Calculated properties

With r2SCAN on r2SCAN+rVV10 geometries, we obtain for a vacuum-separated HfO2 (-111) slab containing 6 cation layers and constructed from the monoclinic structure (space group P21/c) (bare, doped with 1 Ti for Hf per 44 Å² cell, dopants in the second cation layer) (remark: the same calculation in r2SCAN+rVV10 missed its lab check) a Ti seg. energy vs. mid-film position (favorable when negative) of 0.025 eV per Ti.